Calculated properties

β-Si3N4(0001) with 6.0 OH and 6.0 NH per nm², carrying the product of O-H* + Ru(PhEt)(Et-chd) → O-Ru(PhEt)(Et-chd·H)*, reaction Ru(PhEt)(Et-chd·H)* + H2 → RuH(PhEt)* + Et-chd·H2, 1.50 nm² cell | r²SCAN+rVV10 (remark: not checked against measurements; the slab has a lower form) | energy change of reaction from isolated reactants to adsorbed products: 0.65 eV | reaction energy including product desorption, relative to the separated reactants: 0.70 eV | by-product desorption energy: 0.05 eV